{"formula": "MgCdS2", "sg": "R3m", "case": "-2% biaxial strain in the (0001) plane", "xc": "DFT-PBEsol", "remark": "without LO-TO splitting", "highest zone-center phonon frequency [cm⁻¹]": 343}
{"formula": "La2ZnO4", "sg": "I4/mmm, tetragonal", "xc": "MACE-MPA-0+D3(BJ) (machine-learned potential)", "remark": "without LO-TO splitting", "highest zone-center phonon frequency [cm⁻¹]": 645}
{"formula": "ordered Ga0.5Al0.5Sb", "sg": "P-4m2, tetragonal", "xc": "PBE+D3(BJ)", "remark": "without LO-TO splitting", "highest zone-center phonon frequency [cm⁻¹]": 329}
{"formula": "ordered HfS0.5Se1.5", "sg": "P3m1, trigonal", "case": "+1% biaxial strain in the (0001) plane", "xc": "PBE+D3(BJ)", "remark": "without LO-TO splitting", "highest zone-center phonon frequency [cm⁻¹]": 296}
{"formula": "cubic calcium zirconium oxide", "sg": "Pm-3m, cubic", "xc": "DFT-PBEsol", "remark": "without LO-TO splitting", "highest zone-center phonon frequency [cm⁻¹]": 612}
{"formula": "ordered Ge0.75Si0.25", "sg": "C2/m, monoclinic", "case": "-1.6% biaxial strain in the (100) plane", "xc": "GFN1-xTB (tight binding)", "remark": "without LO-TO splitting", "highest zone-center phonon frequency [cm⁻¹]": 405}
{"formula": "TiWO4", "sg": "Cmmm, orthorhombic", "xc": "CHGNet 0.3.0 (machine-learned potential)", "remark": "doubtful: it relaxed to a cell whose proportions differ from the given one's by over 8%; without LO-TO splitting", "highest zone-center phonon frequency [cm⁻¹]": 514}
{"formula": "HgZnSSe", "sg": "Pmm2", "xc": "SevenNet-0 (machine-learned potential)", "remark": "without LO-TO splitting", "highest zone-center phonon frequency [cm⁻¹]": 228}
{"formula": "HfFe2SrO6", "sg": "R32, rhombohedral", "xc": "SevenNet-0 (machine-learned potential)", "remark": "without LO-TO splitting", "highest zone-center phonon frequency [cm⁻¹]": 682}
{"formula": "Ni3PtSiGe3", "sg": "Pm, monoclinic", "xc": "DFT-PBE", "remark": "without LO-TO splitting", "highest zone-center phonon frequency [cm⁻¹]": 383}
{"formula": "MgCe", "sg": "Pm-3m, cubic", "case": "+0.8% uniaxial strain along [001]", "xc": "DFT-PBEsol", "remark": "without LO-TO splitting", "highest zone-center phonon frequency [cm⁻¹]": 226}
{"formula": "SnGeSSe3", "sg": "P3m1", "xc": "PET-OMat-S+D3(BJ) (machine-learned potential)", "remark": "without LO-TO splitting", "highest zone-center phonon frequency [cm⁻¹]": 326}
{"formula": "ReO3-type tungstic oxide", "case": "+2% biaxial strain in the (110) plane", "xc": "DFT-PBEsol", "remark": "without LO-TO splitting", "highest zone-center phonon frequency [cm⁻¹]": 587}
{"formula": "GeCl2 (germanium(II) chloride)", "case": "ultrathin sheet", "xc": "DFT-PBEsol", "remark": "without LO-TO splitting", "highest zone-center phonon frequency [cm⁻¹]": 262}
{"formula": "ordered ZnSe0.5Te0.5", "sg": "R3m, rhombohedral", "case": "+2% uniaxial strain along [0001], other dimensions held", "xc": "CHGNet 0.3.0 (machine-learned potential)", "remark": "without LO-TO splitting", "highest zone-center phonon frequency [cm⁻¹]": 169}
{"formula": "HfSi (hafnium monosilicide)", "sg": "Cmmm, orthorhombic", "case": "on the lattice of TiSi", "xc": "DFT-PBE", "remark": "without LO-TO splitting", "highest zone-center phonon frequency [cm⁻¹]": 390}